First-principles data

* tetragonal SnMgK$_2$Te$_4$ (I$\bar{4}$2m, #121), (100) facet, 17.1 Å thick film: DFT-PBEsol electron affinity 4.35 eV
* orthorhombic ScPoBr (Pmmn, #59), two-dimensional structure, layer number N = 1: r2SCAN+D3(BJ) energy of formation -1.50 eV/atom
* triclinic Al$_3$Ru$_5$Ta$_2$ (P$\bar{1}$, #2): DFT (r2SCAN) density of states within about 0.4 eV of the Fermi level 0.378 states/eV per atom
* Tl2HgSe2 (Pbam), (010) surface, 5.7 Å film: HISS computed band gap 1.91 eV